Q: What does r2SCAN+rVV10 give for anatase-phase TiO₂(001) slab, bare at the start, after O → 2 Br replacement at 7.0 O sites per nm² (1.28 nm² cell) (remark: a rebuilt layer, which a real surface needn't reach; from a provisional projection; the starting surface has a lower form)?
A: The avg. ICOHP (Ti–O back bonds, intact), before modification, surface Ti binding 1 added Br is -4.45 eV and the ICOHP_avg,after of retained Ti–O back bonds for surface Ti coordinated by 1 added Br is -4.76 eV.